1. NbN (Fm-3m), under a constant hydrostatic pressure of 4 GPa, in tension along [111], other stresses relaxed, stress and strain counted from the hydrostatic state: r²SCAN (remark: in r2SCAN the structure is unstable, or nearly so, even before it's strained) Nb-N bond length (most elongated bond of this type) under a tensile strain of 27.5% 2.314 Å, Nb-N bond length (most elongated bond of this type) under a tensile strain of 30% 2.332 Å, Nb-N bond length (most elongated bond of this type) under a tensile strain of 32.5% 2.351 Å, Nb-N bond length (most elongated bond of this type) under a tensile strain of 35% 2.372 Å, Nb-N bond length (most elongated bond of this type) under a tensile strain of 37.5% 2.393 Å, Nb-N bond length (most elongated bond of this type) under a tensile strain of 40% 2.415 Å
2. TaN(001)–amorphous Al₂O₃–TaN(001) junction with O added at an areal density of 4.8 nm⁻², O atom (bonded to 1 Si at 1.69 Å, 1 Al at 1.84 Å and 1 Ta at 2.23 Å; bonded to the added Si; 2.1 Å into the amorphous Al2O3 from the electrode's outer plane) at Si on Al's site (2.9 Å into the amorphous Al2O3 from the electrode's outer plane) in a stack: PBEsol ΔSCF on r²SCAN geometries (remark: atoms' shifts narrowly missed their lab check; one small model of the interface; the stack has a lower, rebuilt form; the oxide's binding energies are probably too high) Fermi-level-referenced O 1s binding energy (calibrated with one measured line) 532.65 eV
3. Mo (Im-3m), Mn randomly substituted for Mo, defect-to-lattice-site ratio 3.0:100, initial spin moments aligned parallel, no thermal displacements, directional average, majority and minority spin channels as parallel resistors: r²SCAN + Kubo-Greenwood on PBEsol geometries (remark: spin mixing could raise it severalfold; functionals differ widely on it; this functional tends to overestimate metals' moments) electrical resistivity in the T → 0 limit 7.2 μΩ·cm, ratio of residual resistivity ρ0 to defect content 2.4 μΩ cm per % of sites
4. amorphous Ga-Zn oxide (Ga:Zn = 5:1), O atom (bonded to 2 Ga and 1 Zn; 3.41 Å from the defect) at an O vacancy (charge 0; the missing O was bonded to 2 Ga and 1 Zn; nearest metals Ga at 1.6 Å, Ga at 1.6 Å, Zn at 2.3 Å, Ga at 2.9 Å and Ga at 3.2 Å): HSE06 on r²SCAN geometries (remark: such values missed their lab check; a learned potential made the glass) ¹⁷O quadrupolar coupling constant C_Q 6.16 MHz
5. β-Ga2O3 (C2/m), Cl on O's site next to Fe on Ga's site, charge +1, spin 5/2, on the O site with 3 Ga at a mean 1.91 Å and the Ga site with 6 O at a mean 2.00 Å, about C1 symmetry, nucleus: Ga with 4 O at 1.83 to 1.86 Å, 3.38 Å from the atom with the most spin: DD-PBE0 on HSE06 geometries ⁶⁹Ga quadrupole coupling constant -15.1 MHz, spin density integrated over the atom's Voronoi cell 0.006 electrons
6. NbAs (I4₁md), substrate-free layer, 0.68 nm thick, parallel to the (112) plane, thickness: 6 atomic layers, non-equivalent faces, top termination: Nb, top-side adsorbate: Cl (ordered, 3.2 atoms/nm²), T = 300 K, J ∥ [1-10], projection: atomic spheres: r²SCAN (remark: magnetic here, unlike the bulk, perhaps spuriously; functionals differ widely on its moments; very sensitive to the Fermi level) fraction of the ballistic conductance carried by layer 6 from the top (As) 1.7 %
7. Ti₂N (P4₂/mnm), one Ar atom captured by the Ti monovacancy: r²SCAN+rVV10 on rescaled r²SCAN geometries (remark: not checked against measurements) base-10 logarithm of the number of vacancies per host atom needed to bind half of the argon atoms at 100 °C -50.6, base-10 logarithm of the number of vacancies per host atom needed to bind half of the argon atoms at 400 °C -28.2, base-10 logarithm of the number of vacancies per host atom needed to bind half of the argon atoms at 800 °C -17.8
8. the second transition state in the aqueous cleavage of the Si-Ge bond of Si(GeH3)3-GeH3 (a cluster model of SiGe) by water (helped by NH3), 3 further explicit waters, etchant at 1 mol/L, associative path; at this point: Si-Ge breaks: ωB97M-V/SMD//B3LYP-D4 Si–Ge(leaving group) Wiberg bond index 0.50, intrinsic atomic orbital partial charge on the central silicon atom 0.54 e, intrinsic atomic orbital (IAO) charge of the departing germanium -0.15 e
9. Al(CH₃)₃* → Al(CH₃)₂* + CH₃* over Al₃Sc(111) terminated by Al and Sc, N(CH₃)₂ precoverage 4.3 nm⁻², surface cell area 1.16 nm²: r²SCAN+rVV10//rev-vdW-DF2 (remark: this method puts whole depositions too far uphill; the surface itself rearranges) reaction energy relative to isolated adsorbed species, without coadsorbate interactions -0.13 eV
10. free-standing single layer of 1T-PtS₂ with one adsorbed indium atom: dielectric-dependent range-separated hybrid r²SCAN (remark: such values missed their lab check) (+/0) thermodynamic transition level above the valence band edge 2.06 eV, donor ionization energy (+/0) 1.10 eV, (+1/0) charge transition level relative to the vacuum level -5.20 eV
11. OH-terminated m-HfO₂(001) (7.6 bridging OH nm⁻²), O atom (in C4H13HfN2O; bonded to H and Hf, and to Hf of the surface) of the adsorbed product of the step O-Hf(NMe2)3* + H2O → O-Hf(NMe2)2(OH)* + HNMe2 (earlier: Hf(NMe2)4 binds at O-H and loses NMe2 as HNMe2), θ = 0.95 nm⁻²: r²SCAN on r²SCAN+rVV10 geometries (remark: the product may have lower forms) ground-state QTAIM charge of O -1.32 e, Bader charge on O in the core-hole state, including the charge of the hole -0.82 e, screening electrons gained by the adsorbate with the core hole (Bader count, which overstates charge transfer) 0.20
12. alpha-Al₂O₃ (R-3c), Ge_Al, total spin moment of 1 μB in the -2 charge state and 0 μB in the -3 charge state: HISS (remark: one charge is never the lowest (negative U); one vibration describes it poorly; such values missed their lab check) Huang-Rhys parameter for charge state -2, from the relaxed geometry of charge state -3 38, energy of the effective phonon mode at charge -2, 1D configuration coordinate for the -2/-3 transition 39 meV, Huang-Rhys parameter for charge state -3, from the relaxed geometry of charge state -2 40, energy of the effective phonon mode at charge -3, 1D configuration coordinate for the -2/-3 transition 41 meV, PL band width W(0 K) for hole capture by the -3 state 0.61 eV